First-principles data

InH₃ (Immm) | rev-vdW-DF2 | near-Fermi-level density of states (DOS, window half-width ≈ 0.2 eV): 0.219 states/eV per atom | ⟨v_F⟩: 4.650 10⁵ m/s
GaBNP (P3m1) | DFT (PBEsol) | near-Fermi-level density of states (DOS, window half-width ≈ 0.2 eV): 0.206 states/eV per atom
HfAl₅ (Cmmm), uniaxial [001] strain of +2% | WC+SOC | near-Fermi-level density of states (DOS, window half-width ≈ 0.2 eV): 0.542 states/eV per atom
HfNbRh6 (P4/mmm) | DFT (PBEsol) | near-Fermi-level density of states (DOS, window half-width ≈ 0.2 eV): 0.649 states/eV per atom | G_VRH: 148.2 GPa | modulus of elasticity (Hill average): 374.5 GPa | C11: 484.6 GPa | C12: 113.9 GPa | C13: 193.2 GPa
Sc₃Ni₂Zn (P4/mmm), (100) plane strained biaxially by +2.4% | AM05 | near-Fermi-level density of states (DOS, window half-width ≈ 0.2 eV): 0.740 states/eV per atom | energy relative to the unstrained structure: 9.023 meV atom⁻¹ | average in-plane stress (tensile positive): 3.567 GPa
CoPdNi₂ (R3m), (0001) plane strained biaxially by -1.2% | rMS-RPBEl | near-Fermi-level density of states (DOS, window half-width ≈ 0.2 eV): 1.066 states/eV per atom | ⟨v_F⟩: 3.328 10⁵ m/s | spin polarization around the Fermi energy: -67.66 % | maximum atom-resolved spin moment: 1.957 μB
Cu₈Ag (I4/mmm) | DFT (PBEsol) | near-Fermi-level density of states (DOS, window half-width ≈ 0.2 eV): 0.304 states/eV per atom | G_VRH: 53.98 GPa | modulus of elasticity (Hill average): 145.7 GPa | C11: 252.0 GPa | C12: 91.34 GPa | C13: 141.0 GPa
full-Heusler Co₂FeSn | DFT (PBEsol) | near-Fermi-level density of states (DOS, window half-width ≈ 0.2 eV): 1.325 states/eV per atom | ⟨v_F⟩: 1.902 10⁵ m/s | spin polarization around the Fermi energy: -72.89 % | G_VRH: 54.08 GPa | modulus of elasticity (Hill average): 147.4 GPa | C11: 214.8 GPa
SrPbCu2O2Se2 (P3m1), on the lattice of SrPbCu2O2S2 | rVV10 | near-Fermi-level density of states (DOS, window half-width ≈ 0.2 eV): 0.781 states/eV per atom
Nb₂MoPt (P4/mmm) | SCAN | near-Fermi-level density of states (DOS, window half-width ≈ 0.2 eV): 0.877 states/eV per atom | ⟨v_F⟩: 4.006 10⁵ m/s
Sc₃RuGa₂Al₃ (P6̄2m) | SCAN | near-Fermi-level density of states (DOS, window half-width ≈ 0.2 eV): 0.493 states/eV per atom
orthorhombic OsB₂, (001)-plane biaxial strain: +2%, cell clamped out of plane | HSE06 hybrid DFT | near-Fermi-level density of states (DOS, window half-width ≈ 0.2 eV): 0.133 states/eV per atom | energy relative to the unstrained structure: 17.07 meV atom⁻¹ | average in-plane stress (tensile positive): 14.41 GPa
Au₂NiSn (P4/mmm) | DFT (PBEsol) | near-Fermi-level density of states (DOS, window half-width ≈ 0.2 eV): 0.643 states/eV per atom | ⟨v_F⟩: 5.090 10⁵ m/s | G_VRH: 24.86 GPa | modulus of elasticity (Hill average): 70.65 GPa | C11: 179.2 GPa | C12: 136.6 GPa
Zr₂SSeTe₂ (Imm2) | HSE06 hybrid DFT | near-Fermi-level density of states (DOS, window half-width ≈ 0.2 eV): 0.118 states/eV per atom
Fe₇Ni (Im3̄m) | DFT-LDA | near-Fermi-level density of states (DOS, window half-width ≈ 0.2 eV): 1.329 states/eV per atom | spin polarization around the Fermi energy: -7.83 % | maximum atom-resolved spin moment: 2.127 μB
InB₃SbAs₃ (Pm) | DFT (PBEsol) | near-Fermi-level density of states (DOS, window half-width ≈ 0.2 eV): 0.064 states/eV per atom
Hf₂TaVC₄ (I4/mmm), lattice fixed to that of Hf₂TaNbC₄ | HSE06 hybrid DFT | near-Fermi-level density of states (DOS, window half-width ≈ 0.2 eV): 0.327 states/eV per atom
CaFe₂Al₃ (P4/mmm) | r2SCAN+rVV10 | near-Fermi-level density of states (DOS, window half-width ≈ 0.2 eV): 0.519 states/eV per atom | spin polarization around the Fermi energy: -32.46 % | maximum atom-resolved spin moment: 2.377 μB
SrRhAs (P6₃/mmc) | DFT (PBEsol) | near-Fermi-level density of states (DOS, window half-width ≈ 0.2 eV): 0.909 states/eV per atom | G_VRH: 31.16 GPa | modulus of elasticity (Hill average): 82.88 GPa | C11: 166.4 GPa | C12: 110.1 GPa | C13: 40.91 GPa
Cd4SnSe5 (I4/mmm) | mBEEF | near-Fermi-level density of states (DOS, window half-width ≈ 0.2 eV): 0.134 states/eV per atom
MgLuNi₂P₂ (P3̄m1) | r2SCAN meta-GGA | near-Fermi-level density of states (DOS, window half-width ≈ 0.2 eV): 0.358 states/eV per atom | direction-averaged Drude plasma frequency: 4.218 eV | free-carrier plasma energy in the ab plane: 5.078 eV | ħω_p,c: 1.347 eV | direction-averaged ρλ: 18.15 10⁻¹⁶ Ω m² | bulk resistivity × MFP, basal plane: 12.94 10⁻¹⁶ Ω m²
NbMnTe₄ (P2/m), lattice fixed to that of IrMnTe₄ | N12 | near-Fermi-level density of states (DOS, window half-width ≈ 0.2 eV): 0.827 states/eV per atom | spin polarization around the Fermi energy: -13.30 % | maximum atom-resolved spin moment: 3.134 μB
Ta₅Rh (P4/mmm) | SCAN+rVV10 | near-Fermi-level density of states (DOS, window half-width ≈ 0.2 eV): 0.756 states/eV per atom
Ir₃Co (Pm3̄m) | r2SCAN meta-GGA (remark: doubtful: a missing or small moment may come from starting with too little spin, or none) | near-Fermi-level density of states (DOS, window half-width ≈ 0.2 eV): 1.366 states/eV per atom | ⟨v_F⟩: 3.947 10⁵ m/s | direction-averaged Drude plasma frequency: 8.546 eV | direction-averaged ρλ: 3.995 10⁻¹⁶ Ω m²